{"formula": "Ge–H bond rupture in aqueous medium with F⁻ as the etching species (SiGe represented by the cluster GeH₂(SiH₃)–H)", "case": "3 more waters included explicitly, 1 mol dm⁻³ etchant, proceeds directly with no adduct", "xc": "ωB97M-V/SMD//B3LYP-D4", "remark": "this method missed its lab check", "Gibbs energy of the transition state relative to the separated reactants (Ge-F forms, Ge-O forms, Ge-H breaks and H transfer, 25 °C) [kJ/mol]": 169.9}
{"formula": "gas-phase reaction SiH₂I₂ + CH₃CH₂OH → SiHI₂OCH₂CH₃ + H₂", "xc": "ωB97X-D3(BJ)", "activation entropy at 298 K and 1 bar relative to the separated reactants on the singlet surface [J/(mol K)]": -174.1, "zero-point vibrational energy contribution to the enthalpy of activation from separated reactants along the singlet path [kJ mol⁻¹]": -5.3}
{"formula": "clean NiAl(110) surface", "case": "ordered monolayer of the carboxylic acid C11H5F17O2 (R-COOH → RCOO* + ½ H2, R = 1H,1H,2H,2H-perfluorodecyl), areal density 2.47 nm⁻², 2-molecule supercell", "xc": "r2SCAN+rVV10 on rev-vdW-DF2 geometries", "remark": "not checked against measurements", "energy change per molecule on reaction of the gas with the uncoated surface (negative if energy is released) [eV]": -2.27, "bare-surface work function Φ0 [eV]": 4.85}
{"formula": "α-cristobalite SiO₂(101) with a single-silanol density of 4.9 nm⁻²", "case": "band of the Si-O stretch of O bonded to Hf and Si (one mode per cell) at the reacting site after the step O-H* + Hf(MeCp)2Me(OMe) → O-Hf(MeCp)2(OMe)* + CH4, simulation cell of 1.6 nm²", "xc": "rev-vdW-DF2", "remark": "such values missed their lab check in r2SCAN+rVV10; the product may have lower forms", "wave number (harmonic) [cm⁻¹]": 998}
{"formula": "theta-Al₂O₃", "case": "Pt interstitial defect, lowest-energy state along the hop path", "xc": "DFT-r2SCAN", "remark": "a rival form or path lies close; not checked against measurements", "lowest principal value of the defect elastic dipole, q = +2, Fermi energy at the valence-band maximum (expansion positive) [eV]": 25.7, "intermediate principal component of the defect elastic dipole in charge state +2, Fermi energy at the valence-band maximum, positive for a defect that expands the host [eV]": 32.7, "highest principal component of the elastic dipole tensor, P_max (charge state +2, Fermi level at the valence band maximum, positive for expansion of the host) [eV]": 35.2}
{"formula": "baddeleyite-type HfO₂", "case": "Li–In complex (Liᵢ–In_Hf), charge +1, spin 1/2, about C1 symmetry, nucleus: O with 3 Hf at 2.04 to 2.12 Å, 2.78 Å from the atom with the most spin", "xc": "DFT-HSE06", "¹⁷O HFC principal value Aii (lowest in magnitude) [MHz]": 0.99, "¹⁷O principal hyperfine coupling constant (middle by magnitude) [MHz]": 1.26, "¹⁷O HFC principal value Aii (greatest in magnitude) [MHz]": -14.0, "core spin-polarisation contribution to A_iso(¹⁷O) [MHz]": 4.23}
{"formula": "transition state in the aqueous oxidation of the Si-Si bond of Si(SiH3)(OH)2-SiH3 (a cluster model of silicon) by HOCl", "case": "3 further explicit waters, etchant at 1 mol/L, one-step oxidation; at this point: 2 Si-O bonds form, Si-Si breaks, O-Cl breaks and 2 H transfers", "xc": "ωB97M-V/SMD//B3LYP-D4", "WBI(Si–Si_leaving)": 0.86, "intrinsic atomic orbital (IAO) charge on the Si center [e]": 1.10, "IAO atomic charge on the departing Si atom [e]": 0.28, "Wiberg bond index of the forming Si–O bond": 0.39}
{"formula": "InGaZnO₄ (amorphous, quench rate = 3 K/ps)", "case": "O atom (bonded to 2 In and 1 Zn; 3.59 Å from the defect) at an O vacancy with one H 2.2 Å away (charge -1; as H on metal; the missing O was bonded to 1 In, 1 Ga and 2 Zn; the metals nearest to the vacant site are Ga at 1.7 Å, Zn at 1.8 Å, Zn at 2.3 Å, In at 2.4 Å and Zn at 2.9 Å)", "xc": "HSE06 on r2SCAN geometries", "remark": "such values missed their lab check; a learned potential made the glass; metals trap two of the electrons, and in HSE06 such forms are almost never as stable as charge +1", "NQCC C_Q for ¹⁷O [MHz]": 4.22}
{"formula": "GaN", "case": "Si–Mn complex (Si_Ga–Mn_Ga), charge +1, spin 2, about Cs symmetry, nucleus: Ga with 4 N at 1.94 to 1.95 Å, 3.2 Å from the atom with the most spin, mean of 2 alike", "xc": "r2SCAN on HSE06 geometries", "N↑ − N↓ in the atom's Voronoi cell [electrons]": 0.012}
{"formula": "silicon (111) surface, initially bare with a (2×2) adatom and rest-atom structure, with 3.9 × 10¹⁴ Br atoms/cm² adsorbed", "case": "reaction Br(g) → Br(surface), cell area 1.53 nm²", "xc": "RPBE//r2SCAN+rVV10", "remark": "r2SCAN+rVV10 missed its lab check on metals", "ΔEr averaged over coverage from 0 to this value [eV]": -3.11}
{"formula": "amorphous In-Ga-Zn oxide (In:Ga:Zn = 1:1:4)", "case": "O atom (bonded to 4 Zn; 2.74 Å from the defect) at an O vacancy with one H 2.9 Å away (charge -1; as H on metal; the missing O was bonded to 4 Zn; the metals nearest to the vacant site are Zn at 1.1 Å, Zn at 1.6 Å, Zn at 2.2 Å, Zn at 3.2 Å and Zn at 3.3 Å)", "xc": "HSE06 on r2SCAN geometries", "remark": "such values missed their lab check; a learned potential made the glass; metals trap two of the electrons, and in HSE06 such forms are almost never as stable as charge +1; includes a lasting rearrangement of the glass", "NQCC C_Q for ¹⁷O [MHz]": 3.43}
{"formula": "cluster of 6 Pd atoms on a single layer of 1T-SnS₂", "case": "most favorable adsorption geometry found, cluster unreacted with the surface", "xc": "r2SCAN+rVV10", "remark": "this method missed its lab check; a larger cell may hold a lower, longer shape; rests on an intact structure that is metastable against reacting with the surface; this method wrongly makes the bulk metal magnetic; the flat form isn't level", "formation energy per metal atom (reference: bulk metal) [eV]": 1.06}
{"formula": "c-C(CH₂)CCCHCH(O)/Ir(100)", "xc": "rev-vdW-DF2", "remark": "this method missed its lab check", "formation energy E_f with respect to gaseous CH₄, H₂O and H₂ [eV]": 6.41}
{"formula": "otherwise clean Si₀.₅Ge₀.₅(001)-(2×1) coherently strained to Si (−2.0% strain)", "case": "reaction SnH2* → SnH* + H* (decomposition of an adsorbed fragment; the group's H moves to a surface Ge atom that is bonded to its site) bridging neighbouring atoms of two dimers in one row (Si and Si), surface supercell of 2.36 nm²", "xc": "transition-state theory on RPBE//r2SCAN+rVV10", "remark": "r2SCAN+rVV10 missed its lab check on barriers; a state with two lone dangling bonds may have a lower, spin-polarized form; one random arrangement of the alloy", "lg(k/s⁻¹) at 400 °C": 8.7, "lg(k/s⁻¹) at 600 °C": 9.6, "lg(k/s⁻¹) at 800 °C": 10.2, "lg(k/s⁻¹) at 1000 °C": 10.6}
{"formula": "aqueous conversion of [Cr(C6H4O2)2(H2O)2]⁻ (octahedral, quartet, ligand bound by 4 phenolic O) to [Cr(C6H4O2)(C6H5O2)(OH)(H2O)2]⁻ (octahedral, quartet, ligand bound by 3 phenolic O, protonated at phenolic O)", "case": "balanced by liquid water; ligand, in any protonation state: catecholate", "xc": "r2SCAN-D4/SMD//B3LYP-D4 with no outer waters", "remark": "not checked against measurements", "ΔG⦵ at 25 °C [kJ mol⁻¹]": 33.2}
{"formula": "pristine Pd(111)", "case": "N atom (in NH2; bonded to 2 H, and to 2 Pd of the surface) of the adsorbed product of the step NH3 → NH2* + H* (NH3 dissociates at a bond to H), adsorbed at a surface density of 0.95 × 10¹⁴ per cm²", "xc": "r2SCAN+rVV10", "remark": "the product may have lower forms", "bond length d(N-H) [angstrom]": 1.02, "bond length between adsorbate N and surface Pd [angstrom]": 2.05, "z coordinate relative to the highest non-hydrogen atom of the slab without adsorbate [angstrom]": 1.6}